DFT results

crystal	symmetry	case	functional	remark	M_tot per cell [Bohr magnetons]	maximum atom-resolved spin moment [Bohr magnetons]
ordered W0.5Mo0.5Se1.5Te0.5	P3m1	neutral Mo monovacancy (V(Mo)) (next to 3 Se and 3 Te), 36-atom supercell	PBE+D3(BJ)	doubtful	0.236	0.043